First-principles data

dysprosium cobalt silicide (DyCo3Si2) (#74) by r2SCAN meta-GGA → incompressibility 185 GPa
potassium cobalt oxide (K6Co2O7) (#14), (0 0 1)-oriented surface by r²SCAN+U → E_surf 0.5 J/m2
indium titanium oxide (In2Ti2O7) (#12) by r2SCAN meta-GGA → formation energy from the elements -2.6 eV atom⁻¹
ordered Ba0.5Ca0.5Te2 (#125) by HSE06 hybrid DFT → calculated E_g 0.9 eV
α-Al2O3 (#167) by r2SCAN meta-GGA → degree of cancellation of the positive thermal expansivity contribution by negative-γ phonon modes at room temperature (r2SCAN meta-GGA) 0.00 %, mean linear thermal expansion coefficient at room temperature within the full quasi-harmonic approximation (r2SCAN) 5.7 ppm/°C, average αK_T from 300 to 1000 K calculated with r²SCAN 5.72 MPa/K; vs expt.: linear thermal expansion coefficient = 6.5 10⁻⁶/K (sapphire, single crystal)
magnesium manganese oxide (MgMn5O8) (#119) by r²SCAN+rVV10 → incompressibility 150 GPa
hafnium molybdenum nitride (Hf4MoN4) (#87) by the bands' velocities (r²SCAN, with PBEsol's spin-orbit correction) → plasma energy ħω_p calculated with r2SCAN, including any SOC shift 2.91 eV
B5Be6CsNa2O15 (#5) by r2SCAN meta-GGA → incompressibility 109 GPa
silver telluride (AgTe3) (#229), (2 2 1)-oriented surface by r2SCAN meta-GGA → E_vac − E_F 4.6 eV
CrO7P2 (#14) by Slack's formula on r²SCAN+U's elastic constants → Slack-model lattice thermal conductivity κ_L at room temperature 2.9 W/(m·K)
calcium gallium arsenide (Ca3GaAs3) (#62) by r2SCAN meta-GGA → crystallographic density D_x 4.02 g/cm3, decomposition energy ΔE_d (compound minus competing phases) -22 meV per atom, energy of cohesion 3.73 eV atom⁻¹; vs expt.: density = 4.02 g/cm³ (orthorhombic, calculated from X-ray cell)
Sc2RuIn (P4/mmm) by r²SCAN, from the Fermi surface → average plasma frequency ω_p 4.33 eV
copper zinc gallium selenide (CuZn2GaSe4) (#82) by HSE06 hybrid DFT → calculated E_g 1.6 eV
MgZnTeSe (R3m) by r²SCAN+rVV10 → aa component of the lattice thermal conductivity tensor at room temperature (BTE with r2SCAN force constants) 15.03 W/(m·K), κ_L along b at room temperature (r2SCAN, phonon BTE) 15.03 W/(m·K), r2SCAN BTE lattice thermal conductivity along c at room temperature 11.01 W/(m·K), phonon mean-free-path at a normalised accumulated thermal conductivity of 0.5 at room temperature (Peierls–Boltzmann equation, r²SCAN) 111.3 nm, isotopically pure average lattice thermal conductivity at room temperature (r2SCAN, BTE) 14.35 W/(m·K), Γ_4ph/Γ_total of heat-carrying phonons at room temperature (r2SCAN, BTE) 15.0 %
Tb-Dy-Ru compound TbDy2Ru (#62) by r²SCAN, with independent particles → extinction coefficient κ of the film at a wavelength of 193 nm 1.73, thin-film refractive index (n) at λ = 193 nm 1.05, absorber thickness for OD = 3 at λ = 193 nm 65 nm
CdP2Si chalcopyrite by HSE06 hybrid DFT → formation energy from the elements -0.3 eV atom⁻¹; vs expt.: formation enthalpy = -108.8 kJ/mol, or -0.2819 eV/atom
thallium indium telluride (TlInTe) (#14) by r²SCAN+rVV10 → net magnetic moment μ 0.0 μ_B/atom
As4Ga4HgSe (#160), temperature: 300 by Boltzmann equation in PET-MAD, on a structure that the potential relaxed and DFT didn't → relative coherence contribution to the lattice thermal conductivity at room temperature (BTE, machine-learned potential) 2.24 %, 4-phonon scattering normalised by total scattering for heat-transporting modes at room temperature (phonon Boltzmann equation, MLFF) 16.9 %, Λ_50 at room temperature (phonon BTE, MLIP) 28.1 nm, κ_lat (a axis, 300 K, MLIP-BTE) 7.09 W/(m·K), lattice contribution to the thermal conductivity along b at room temperature (Boltzmann transport, ML interatomic potential) 7.09 W/(m·K), κ_ph ∥ c (300 K, BTE, ML potential) 1.97 W/(m·K)
silver tungsten sulfide (Ag2WS4) (#121) by TASK → calculated energy difference ΔE_g between the smallest direct and fundamental band gaps in TASK 0.28 eV
BaC2O6Zn (#148) by r²SCANh (remark: without LO-TO splitting) → highest optical phonon frequency at Γ 1442 1/cm
scandium gallium sulfide (Sc3GaS6) (#146) by r2SCAN meta-GGA → average sound velocity v_m 3.49 km s⁻¹, maximum speed of sound in any direction 6.67 km s⁻¹, minimum sound velocity over all directions 2.61 km s⁻¹, longitudinal acoustic impedance of the polycrystalline aggregate 20.4 MRayl, Cahill minimum thermal conductivity κ_min at room temperature 0.82 W/(m·K)
Zn3Se2S (Cc) by r2SCAN meta-GGA → crystallographic density D_x 4.94 g/cm3, decomposition energy ΔE_d (compound minus competing phases) 5 meV per atom, energy of cohesion 2.96 eV atom⁻¹
(1 0 3) chalcopyrite P2SnZn surface by r²SCAN+rVV10 → E_surf 1.1 J/m2
CaRhCu (Imma) by r2SCAN meta-GGA → electrical resistivity due to phonon scattering at room temperature in the direction of highest conductivity, calculated with r²SCAN 21.21 micro-ohm cm